With PBEsol, we obtain for SrMg5As4 (P-3m1) a harmonic mean of the directional hole effective masses of 0.199 m0, an arithmetic mean of the Voigt and Reuss shear moduli of 29.66 GPa, a Young's modulus (Voigt–Reuss–Hill average) of 75.16 GPa, a C11 of 97.49 GPa and a C12 of 43.29 GPa.